{"compound": "rutile-phase GeO2(110), bare", "system": "recoil ejection of Ge from the surface, momentum imparted along the outward normal to Ge lying 1.09 Å below the uppermost atom and held to the surface by 6 Ge-O bonds, 1.07 nm² surface cell at 0 K", "method": "PBEsol on r²SCAN geometries", "remark": "not checked against measurements", "energy to remove a neutral Ge atom to infinity without relaxation [eV]": 15.88}